Calculated properties

With HISS, we obtain for a H interstitial defect (H_{i}) in zircon-type ZrSiO4 (net spin 1 μB at charge 0 and 0 μB at charge -1, in a metastable form at charge 0) (remark: one charge is never the lowest (negative U); one vibration describes it poorly; such barriers missed their lab check, and real ones can be far lower) a classical electron capture barrier at charge 0 from the configuration coordinate diagram of 0.03 eV, a ΔEb for e⁻ capture (Marcus), initial charge state 0 of 0.07 eV, a classical hole capture barrier at charge -1 from the configuration coordinate diagram of 0.92 eV and an Eb (Marcus), hole capture, q = -1 of 0.25 eV. With HSE06 + transition-state theory with a kT/h prefactor, we obtain for a single oxygen vacancy near the interface between (100)-oriented orthorhombic HfO2 and the amorphous SiO2 beneath it (5.0 Å into the amorphous SiO2 from interface 1, total charge 0, reaction: Si-Si + H2 → Si-H + H-Si) (remark: one path at one site in one model; may include a change elsewhere in the stack; not checked against measurements) a log10 of the ZPE-corrected forward rate constant in s⁻¹ at 125 °C of -14.6, a log10 of the ZPE-corrected forward rate constant in s⁻¹ at 400 °C of -3.2, a zero-point-corrected log10 of the reverse reaction rate in s⁻¹ at 125 °C of -21.4 and a zero-point-corrected log10 of the reverse reaction rate in s⁻¹ at 400 °C of -7.1. Calculations on the aqueous cleavage of the Ge-O bond of Ge(GeH3)(OH)2-OGeH3 (a cluster model of germanium's native oxide) by H2O2 (keeping its O-O bond) (3 further explicit waters, etchant at 1 mol/L, associative path) with LC-ωPBE-D3(BJ)/SMD//B3LYP-D4 (remark: this method missed its lab check) yield a largest free energy barrier at 25 °C measured from the reactants or any preceding minimum of 86.9 kJ/mol and a log10 of the Eyring rate constant per bond (s⁻¹) at 25 °C and 1 M etchant of -2.4. With LAK on r²SCAN geometries, we obtain for an O atom (bonded to 2 In, 1 Ga and 1 Zn; to 1 In, 1 Ga and 1 Zn without the defect; 2.33 Å from the defect) at an O vacancy with one H 2.2 Å away (charge -1; as H on metal; the missing O was bonded to 1 Ga and 2 Zn; the metals nearest to the vacant site are In at 1.6 Å, In at 1.8 Å, Ga at 2.5 Å, Zn at 2.6 Å and Zn at 3.2 Å) in amorphous In-Ga-Zn oxide (In:Ga:Zn = 2:1:3) (remark: such values missed their lab check; a learned potential made the glass; the structure isn't a minimum in HSE06; metals trap two of the electrons, and in HSE06 such forms are almost never as stable as charge +1; includes a lasting rearrangement of the glass) a C_Q(¹⁷O) of 2.05 MHz. Calculations on the aqueous conversion of [Ti(C3H5O3)(OH)(H2O)3]²⁺ (distorted octahedral, singlet, ligand bound by 1 alcohol O and 1 carboxyl O, protonated at carboxyl O) to [Ti(C3H5O3)(OH)(H2O)4]²⁺ (octahedral, singlet, ligand bound by 1 alcohol O, protonated at carboxyl O) (balanced by liquid water; ligand, in any protonation state: L-lactate) with PBE0-D3(BJ)/SMD//B3LYP-D4 with no outer waters (remark: not checked against measurements) yield a standard Gibbs energy difference (products − reactants) at 25 °C of 5.7 kJ/mol. Calculations on a pair made of a Ga atom occupying a Si lattice site and a Sc atom occupying a Si lattice site (Ga_{Si}–Sc_{Si}) in 4H-SiC (4H polytype, charge -1, spin 1/2, on the hexagonal site of Si and the quasi-cubic site of Si, about Cs symmetry, nucleus: Si with 4 C at 1.83 to 1.88 Å, 1.83 Å from the atom with the most spin, mean of 2 alike) with PBEsol on HSE06 geometries (remark: the isotropic part lacks core polarization) yield a ²⁹Si Fermi contact term of 16.4 MHz and an anisotropic HF interaction constant b for ²⁹Si (defined by A∥ = a + 2b) of 0.30 MHz. With DD-RSH-CAM, we obtain for interstitial Mn in WO3 (P21/c) a nearest-neighbour Mn–O distance, charge state +7 of 1.83 Å, a nearest-neighbour Mn–O distance, charge state +3 of 1.89 Å, a nearest-neighbour Mn–O distance, charge state +2 of 2.17 Å and a nearest-neighbour Mn–O distance, charge state +1 of 2.12 Å. Calculations on CHOH on EtCp-precovered Ru(10-15) (1.8 EtCp/nm²) (1.69 nm² cell) with r²SCAN+rVV10//rev-vdW-DF2 (remark: the same calculation in rev-vdW-DF2 missed its lab check on clean surfaces; the clean surface's cell may differ in width) yield a shift in adsorption energy vs. the clean surface (positive if weaker) of -0.02 eV. With HSE06-D3(BJ)//r²SCAN+rVV10 with a CCSD(T) cluster correction, we obtain for the etch step (*N)SiF3 + HF(g) + HF(g) → *NH + HF(g) + SiF4(g) (HF breaking the last Si-N back bond, with a second HF as the proton's relay; once the site has reacted with 2 HF; the site also has a dative bond to *NH2) on amorphous Si3N4 with 4.3 NH2 and 4.3 NH per nm² (at the Si that starts bonded to F at 1.61, F at 1.61, F at 1.63, N at 1.73 and N at 2.15 Å, whose 1.73 Å bond breaks, 1.16 nm² cell) (remark: not checked against measurements; its edge-sharing tetrahedra may be unusually reactive; one patch of a glass that a learned potential made; one site of one small amorphous model; the by-product is still bonded; the surface is metastable, as it has a lower form) a relative energy of the adsorbed product state (separated reactants = 0) of -1.40 eV and an E_des (both gaseous products together) of 0.89 eV. Calculations on layered hexagonal (held flat) ZnS with Ca on 4.17% of the cation sites (stress-free, one quasi-random Zn46Ca2S48 cell) with r²SCAN+rVV10 (remark: not checked against measurements) yield a unit-cell dimension a of 3.964 Å and a cell parameter c of 5.825 Å. Calculations on near-interface C interstitial in nitrided SiO2/4H-SiC on the polar faces (1.8 Å into the amorphous SiO2 from interface 1, the Si face, (0001), of 4H-SiC against nitrided SiO2, bonded to 1 C + 1 H at charge +2, bonded to 1 C + 2 Si at charge -2) with HISS (remark: one site in one model; its rebonding leaves an atom further out short of a bond; the defect moves or rebonds away from this site; not converged with the cell's size; the same calculation in HSE06 missed its lab check) yield an effective correlation energy U (negative for negative-U behavior), charge state +1 of -0.16 eV. With r²SCAN+rVV10, we obtain for the reaction B(C2H5)3(g) → B(C2H5)2* + C2H5* (dissociative adsorption; B(C2H5)2 goes to the N atom and C2H5 to the Ga atom) at two bonded surface atoms (bare Ga and bare N) on bare GaN(11-20) (1.14 nm² cell) a length of the new boron–nitrogen bond in the reaction product of 1.45 Å and a length of the new carbon–gallium bond in the reaction product of 1.98 Å. With r²SCAN+rVV10, we obtain for a top Cd atom (originally bonded to 7 F) carrying 1 TMEDA (TMEDA = tetramethylethylenediamine) on CdF2(111) (1.50 nm² cell) a Bader charge of the Cd atom of 1.48 e, a total Bader charge on the ligands of 0.24 e, an outward displacement of the Cd atom of 0.23 Å, a shortest bond distance from the Cd atom to the surface of 2.34 Å and a number of bonds anchoring the cadmium atom to the surface that remain of 7. Calculations on a Ge atom (in GeH3; bonded to 3 H, and to 3 Co of the surface) of the adsorbed product of the step GeH4 → GeH3* + H* on bare Co(0001) slab (coverage 1.19 per nm²) with PBEsol ΔSCF on r²SCAN+rVV10 geometries (remark: its lab check passed, but had no case like this; a 3p hole stands in for the 3d one; the product may have lower forms) yield a binding energy of the Ge 3d5/2 photoemission line (zero at the Fermi level, calibrated using one measured line) of 29.22 eV. Calculations on an O atom (neighbours Ga at 1.89 Å (which has 4 O), Ga at 1.89 Å (4 O), Zn at 2.09 Å (5 O), Zn at 2.16 Å (4 O)) in a-Ga-Zn-O (cation ratio Ga:Zn = 1:1) (defect-free, quenched sample 5) with HSE06 ΔSCF on r²SCAN geometries (remark: not checked against measurements; a learned potential made the glass) yield a XPS chemical shift ΔEb of the O 1s level relative to its mean in the defect-free film of 0.48 eV. With r2SCAN, we obtain for a P interstitial defect (P_{i}) in cubic MgZn3Se4 (P-43m) (an ordered alloy) a net atomic charge of P from Bader analysis, defect charge state +1 of -0.10 e, a net atomic charge of P from Bader analysis, defect charge state 0 of -0.41 e and a net atomic charge of P from Bader analysis, defect charge state -1 of -0.77 e. With DD-r²SCAN + one-dimensional multiphonon theory with HSE06 coupling, we obtain for a P atom occupying a S lattice site (P_{S}) in zinc blende ZnS (net spin 1 μB at charge +2 and 0 μB at charge +1) (remark: one charge is never the lowest (negative U); from an extrapolated curve; such values missed their lab check badly, and real capture can be far faster) a direct multiphonon hole capture cross-section at room temperature, charge state +1 of 9.7e-18 cm². With r²SCAN molecular dynamics, we obtain for the recoil ejection of N from the surface of single free-standing layer of hexagonal BN (kick 50° from the outward normal at a random open azimuth to the N atom, which has 3 N-B bonds to the surface and is outermost, 4.06 nm² cell at 0 K) (remark: it probably has to squeeze past another atom; from the kinematics of one elastic head-on hit from behind, so not a sputtering threshold) a lowest helium ion kinetic energy that can impart the threshold recoil of 30.5 eV, a lowest neon ion kinetic energy that can impart the threshold recoil of 21.8 eV, a lowest argon ion kinetic energy that can impart the threshold recoil of 27.4 eV, a lowest krypton ion kinetic energy that can impart the threshold recoil of 42.9 eV, a lowest xenon ion kinetic energy that can impart the threshold recoil of 60.5 eV and a minimum incident electron energy to transfer the threshold recoil energy of 120 keV. With r2SCAN, we obtain for Al on Zr's site next to Ta on Hf's site in HfZrO4 (Pc) (an ordered alloy, in its lowest form at each charge) (remark: not checked against measurements) a charge-state -2 relaxation volume, Fermi level pinned to the valence band edge of 1.3 Å³, a ΔV_rel (q = -2, EF = EC) of -2.9 Å³, a dE_f/dε_∥ ((001) biaxial strain, tension positive, charge state -2, EF = E_VBM) of -18 meV/% and a dE^f/dε under [100] uniaxial tension, charge state -2, EF = EV of 3 meV/%. Calculations on an O atom (bonded to 1 In and 2 Ga; 2.56 Å from the defect) at an O vacancy (charge +2; the missing O was bonded to 1 In, 1 Ga and 2 Zn; nearest metals In at 2.2 Å, Zn at 2.3 Å, Ga at 2.5 Å, Zn at 2.6 Å and In at 3.6 Å) in amorphous In-Ga-Zn-O (In:Ga:Zn = 3:2:1) with r2SCAN (remark: not checked against measurements; a learned potential made the glass; includes a lasting rearrangement of the glass; without the cell's charged background, about 0.2 eV higher per unit of positive charge; with the core hole its sign may differ) yield an O 1s BE shift (initial state only) vs. mean O BE of the defect-free film of 0.55 eV and an initial-state O 1s core-level shift (CLS) from the same atom's binding energy in the pristine structure of 0.49 eV. Calculations on one impact of a neutral 50 eV Ar atom on adsorbate-free Cu(111) (incident at 30° from the normal, on a line that passes 0.53 Å from Cu at the top and 1.92 Å from Cu at the top, slab at 0 K, depths below the host's highest atom, negative above it) with r²SCAN molecular dynamics (remark: one trajectory, not a mean) yield a potential energy change ΔV at 25.3 fs along the trajectory of 28.42 eV, a potential energy change ΔV at 30.3 fs along the trajectory of 9.88 eV, a potential energy change ΔV at 52.9 fs along the trajectory of 16.59 eV, a potential energy change ΔV at 74.1 fs along the trajectory of 18.02 eV, a potential energy change ΔV at 84.5 fs along the trajectory of 18.72 eV and a potential energy change ΔV at 105.2 fs along the trajectory of 21.60 eV. Calculations on cleavage of the lateral-edge Si-O bond of SiF-O at a corner of the Si6O9 prism cluster for SiO2, other corners H-terminated, by HF in aqueous solution (3 further explicit waters, etchant at 1 mol/L, associative path) with r²SCAN-D4/SMD//B3LYP-D4 (remark: this method missed its lab check; in ωB97M-V/SMD it lies below a neighboring minimum, so is no barrier from that side) yield a TS3 free energy referenced to the free reactants (H transfer, 25 °C) of 39.1 kJ/mol. Calculations on one Ne atom in a-SnO2 with r²SCAN on r²SCAN+rVV10 geometries (remark: not checked against measurements; a learned potential made the glass) yield an energy barrier for permeation from the gas phase to the highest saddle point on the most favourable path through the glass, median across 5 simulation cells of 2.86 eV and a median percolation barrier for diffusion through 5 glass cells, each measured from its deepest site of 2.23 eV. Calculations on the reaction Rh(CH2CHCHCH2)(Cp)* → Rh(cyclo[CCHCHCHCH])(CH2CHCHCH2)* + H* on Rh(111) precovered with 7.6 CO per nm² (1.57 nm² cell) with harmonic transition-state theory on optB88-vdW//rev-vdW-DF2 (remark: the same calculation in rev-vdW-DF2 missed its lab check on clean surfaces' barriers; an adsorbate's ring lies on the surface, and has nearly left its metal; the barrier may be too low, as DFT didn't follow the whole path; may be too fast, as any rise to the separated fragments isn't counted) yield a 200 °C forward rate constant, log10(k/s⁻¹) of 5.5, a 300 °C forward rate constant, log10(k/s⁻¹) of 6.8 and a 400 °C forward rate constant, log10(k/s⁻¹) of 7.8. With r²SCAN (VASP), we obtain for Sc substituting for Ag at the (111) coherent twin boundary in cubic Ag (Fm-3m) (remark: this method missed its lab check; no larger than its uncertainty) a Δγ per 1% of sites (dilute random solution estimate) of -0.1 mJ/m². Calculations on one N2 molecule in a-GeS2 (at one cell's bottleneck, centred 2.39 Å from the nearest atom of the undisturbed glass, closest contact N to S 2.88 Å) with rev-vdW-DF2 on r²SCAN+rVV10 geometries (remark: not checked against measurements; a learned potential made the glass; the top is approximate, as no saddle converged) yield a permeation activation energy EP (maximum along the most favorable pathway through the glass, measured from the free gas) of 0.65 eV and a migration barrier from the lowest-energy site to the highest saddle point on the most favorable path through the glass of 0.81 eV. With HSE06+D3(BJ), we obtain for substitutional Mo on the Al site near the interface of amorphous Al2O3 on monolayer MoS2 (2.3 Å into the amorphous Al2O3 from interface 1, at a site bonded to 4 O) (remark: one site in one model; includes a wider rearrangement of the stack; not converged with the cell's size; this method missed its lab check; includes rebonding) a vertical +3→+2 CTL above the VBM of 1L MoS2 of 1.87 eV, an ionic relaxation energy in charge state +2 after a vertical transition from charge state +3 of 1.35 eV and a total mass-weighted displacement, +3/+2 of 3.9 amu^½ Å. With r2SCAN, we obtain for a Zn atom (bonded to 4 O; 2.63 Å from the defect) at two interstitial H from a split H2 (charge 0; as one H on metal and a hydroxyl; the metals nearest to either H are Zn at 1.6 Å, Zn at 2.3 Å, Zn at 2.4 Å, Zn at 2.4 Å and Zn at 2.6 Å) in a-In-Zn-O (cation ratio In:Zn = 1:3) (remark: not checked against measurements; a learned potential made the glass; with the core hole its sign may differ) a Zn 1s BE shift (initial state only) vs. mean Zn BE of the defect-free film of 0.11 eV and an initial-state Zn 1s core-level shift (CLS) from the same atom's binding energy in the pristine structure of 0.38 eV. Calculations on the gas-phase ligand exchange Ni(tmeda)Cl2 + SiH(CH3)3 → NiH(tmeda)Cl + SiCl(CH3)3 (tmeda: tetramethylethylenediamine) with PW6B95-D3(BJ)//ωB97X-D3(BJ) (remark: not checked against measurements; a ground state's spin is unsure) yield a ΔH of reaction at 298 K of 57.9 kJ/mol. Calculations on an In atom (bonded to 5 O; 3.85 Å from the defect) at an O vacancy (charge 0; the missing O was bonded to 1 In and 2 Zn; nearest metals Zn at 1.6 Å, Zn at 1.6 Å, In at 2.1 Å, Zn at 2.8 Å and In at 3.0 Å) in amorphous In-Ga-Zn-O (In:Ga:Zn = 1:1:2) with r2SCAN (remark: such values missed their lab check, which had only other elements; a learned potential made the glass; the sign means little, as η is near 1) yield a ¹¹⁵In C_Q of -163 MHz and a quadrupole asymmetry parameter η of 0.91. Calculations on the etch step (*O)3Si(NH2) + HCl(g) → (*O)2SiCl(NH2) + *OH (HCl breaking the Si-O back bond) on α-cristobalite SiO2(101) at 4.9 NH2/nm² (1.63 nm² cell) with RPBE//r²SCAN+rVV10 (remark: not checked against measurements; the surface is metastable, as it has a lower form) yield a product energy relative to the separated reactants of 1.30 eV and a reaction energy from separated reactants to product at the most favorable site found of 0.61 eV. Calculations on the C2O4²⁻ binding step [Ga(C2O4)2(H2O)2]⁻ + C2O4²⁻ ⇌ [Ga(C2O4)3]³⁻ + 2 H2O in water (ligand, in any protonation state: oxalate) with r²SCAN-D4/SMD//B3LYP-D4 with no outer waters (remark: the same calculation in ωB97M-V/SMD missed its lab check; the method's mean absolute error on like measurements is 10.1 log units) yield a base-10 logarithm of the binding constant K at 25 °C of 14.9.